Computed values

Calculations on the initial uptake of HfCl4 after the inhibitor trimethoxy(propyl)silane (100 Pa; a full layer wherever it stays) on Cu2O(100) with 5.6 bridging OH per nm² (a model of copper's native oxide) versus amorphous SiO2 with 4.1 OH per nm² (precursor at 10 Pa) with transition-state theory on optB88-vdW//r2SCAN+rVV10 (no better than guessing on published processes) (remark: r2SCAN+rVV10 missed its lab check on sticking probabilities; first steps on ideal surfaces, not a film's selectivity; one patch of a glass that a learned potential made; the slab has a lower form; this approach missed its lab check on selectivity) yield a decades of uptake selectivity, oxidised Cu over SiO2, at 150 °C of 0.0, a decades of uptake selectivity, oxidised Cu over SiO2, at 250 °C of 7.7 and a decades of uptake selectivity, oxidised Cu over SiO2, at 350 °C of 7.3.